First-principles data

- amorphous HfO₂ with 6.7 OH/nm², tris(methylcyclopentadienyl)yttrium adsorbed on a full inhibitor layer of (dimethylamino)trimethylsilane (bound by SiMe3(NMe2) + H* → SiC3H9* + C2H7N; 2.5 per nm²), less one molecule per cell,, 1.19 nm² slab cell, gas phase at 10 Pa: transition-state theory on rev-vdW-DF2//r²SCAN+rVV10 (remark: not checked against measurements; one patch of a glass that a learned potential made; with estimated vibrations) log10 θ_eq of the intact molecule at 250 °C, neglecting reactions -6.8